We ran HISS on a film, in (010) orientation, of strontium iron tantalum oxide Sr₂FeTaO₆ (t ≈ 11 Å, outermost O atoms replaced with S) (remark: doubtful: the result may owe much to the strain of another method's geometry) and found that its net magnetic moment is 0.40 μB per atom.
When the (010) surface plane of lanthanum cobalt carbide LaCoC₂ in Cc (10.8-Å-thick slab) is calculated with r2SCAN+rVV10, the ionization potential is 2.97 eV.
When a film, in (110) orientation, of Mn-Fe-Pt-Ni compound Mn₄FePtNi₄ (around 9 Å in thickness, indices relative to the ordered structure's axes, outermost Mn exchanged for Pd) is calculated with PBEsol, the mean distance to the nearest neighbour is 2.443 Å, the height between the outermost atoms is 8.202 Å and the distance from a replaced site to the nearest atom of the rest of the film is 2.543 Å.
When the neutral Kᵢ defect in cesium potassium sodium telluride CsKNa₂Te₂ in P4mm (supercell size: 24 atoms, reference: pure elements) is calculated with vdW-DF2 (remark: doubtful: it includes the strain energy of another functional's geometry), the formation energy is 1.57 eV.
We ran LDA on the (112̄0) surface plane of strontium magnesium arsenide SrMg₂As₂ in P3̄m1 (17.6-Å-thick slab) and found that its electron affinity is 3.30 eV.
We ran HSE06 on the (110) surface plane of Rh-Co-Ga compound Rh₃CoGa₄ in P4/mmm (4.2-Å-thick slab) and found that its calculated band gap is 0.00 eV.
When the Sn_Ge defect in tantalum germanide TaGe in P2₁3 (substituted fraction x = 1/16) is calculated with PBEsol, the substitution energy is 0.95 eV.
When the (010) surface plane of calcium yttrium hafnium arsenide Ca₃YHf₂As₆ in C2/m (5.9-Å-thick slab) is calculated with HSE06, the calculated band gap is 0.00 eV.
We ran r2SCAN+D3(BJ)-ATM on the (010) surface plane of potassium sodium carbide KNaC₂ in Pnma (13.6-Å-thick slab) and found that its surface energy is 0.57 J/m².
When the neutral Ni_Sb defect (site 2 of 3) in niobium nickel antimonide Nb₃Ni₅Sb₅ in C2 (supercell size: 26 atoms, reference: pure elements) is calculated with HSE06 (remark: doubtful: it includes the strain energy of another functional's geometry), the formation energy is 4.24 eV.
We ran r2SCAN on a film, in (010) orientation, of yttrium silicide Y₃Si (t ≈ 14 Å, outermost Y atoms replaced with Lu) and found that its density of states within about 0.2 eV of the Fermi level is 1.054 states/eV per atom.
When the neutral Ta_Mo defect (site 1 of 4) in Ta-Mo compound TaMo₁₅ in Pm3̄m (simulation box of 32 atoms) is calculated with r2SCAN, the density of states within about 0.4 eV of the Fermi level is 0.520 states/eV per atom.
We ran HSE06 on the (110) surface of Sc2NiAg in P4/mmm (4.5 Å film) and found that its work function is 3.20 eV.
We ran HSE06 on a neutral Cd-on-Hg antisite in CdHgZn2Te4 in Amm2 (32-atom cell) and found that its calculated widest gap near the Fermi level is 1.345 eV and its calculated gap between filled and empty levels is 1.345 eV.
We ran rVV10 on a sheet of PbMn2Br6 in C2/m (1 layer) and found that its formation energy is -0.97 eV per atom.
We ran r2SCAN on the scandium hafnium indium carbide Sc₂HfInC in P4/mmm and found that its density of states within about 0.4 eV of the Fermi level is 0.388 states/eV per atom.
We ran AM05 on the neutral Cuᵢ defect in platinum palladium fluoride PtPdF₅ in C2/c (simulation box of 28 atoms) and found that its density of states within about 0.4 eV of the Fermi level is 0.602 states/eV per atom, its net spin moment of the cell is 0.001 μB and its largest spin moment on one atom is 0.000 μB.
When Ba2GeO2Te2 in P21/m is calculated with PBEsol, the bulk modulus is 39 GPa.
When a film, in (110) orientation, of Zr-Au-Zn compound ZrAuZn₂ (t ≈ 9 Å, outermost Zn atoms replaced with Ag) is calculated with HSE06, the work function is 4.24 eV.
We ran HISS on the Pt_Ir defect in La-Ir-Ni compound La₂Ir₂Ni in C2/m (substituted fraction x = 1/12) and found that its density of states within about 0.4 eV of the Fermi level is 0.401 states/eV per atom.
We ran r2SCAN on the (010) surface of FePt3Ga in C2/c (14.5 Å film) and found that its calculated band gap is 0.00 eV.
When HfZr2S3Se3 in R3 is calculated with OFR2, the mean electron effective mass is 0.61 electron masses.
We ran PET-OMat-S (machine-learned potential) on a two-dimensional (2D) nanosheet of zirconium niobium telluride Zr₃NbTe₈ in R3̄m (1L) (remark: doubtful: it includes the strain energy of another functional's geometry) and found that its formation energy is -0.76 eV per atom.
We ran r2SCAN+SOC on the (100) surface plane of Mg-Hf-Bi compound MgHfBi in P4/nmm (8.7-Å-thick slab) and found that its density of states within about 0.2 eV of the Fermi level is 0.377 states/eV per atom.
When the magnesium beryllium tin arsenide MgBeSn₂As₄ in I4̄ is calculated with PBEsol (remark: without LO-TO splitting), the highest zone-center phonon frequency is 496 cm⁻¹.
When the Te_Se defect in AsCd₄ISe₂ in I4̄2m (substituted fraction x = 1/8) is calculated with HSE06 (remark: doubtful: it includes the strain energy of another functional's geometry), the substitution energy is 0.32 eV.
We ran PBEsol on Ag2Te3 in Immm and found that its volume is 27.6 Å³ per atom.
We ran BEEF-vdW on the Ni-Sn compound Ni₅Sn in Cmmm and found that its density of states within about 0.2 eV of the Fermi level is 1.335 states/eV per atom, its spin polarisation near the Fermi level is -11.12 % and its largest spin moment on one atom is 0.061 μB.
When the (010) surface plane of magnesium copper indium telluride MgCuInTe₃ in Cm (6.6-Å-thick slab) is calculated with HSE03, the calculated band gap is 1.42 eV.
When the neutral V_Cu defect in palladium copper gallium oxide PdCuGaO₄ in Imma (simulation box of 28 atoms) is calculated with LDA, the calculated widest gap near the Fermi level is 0.383 eV and the calculated gap between filled and empty levels is 0.000 eV.
We ran PBEsol on the neutral Asᵢ defect in AsGa₂P in P1 (supercell size: 32 atoms, reference: pure elements) and found that its formation energy is 3.43 eV.
When the In_Ga defect (site 2 of 4) in As₆Ga₇N in I4̄m2 (substituted fraction x = 1/14) is calculated with HSE06, the calculated widest gap near the Fermi level is 0.831 eV and the calculated gap between filled and empty levels is 0.831 eV.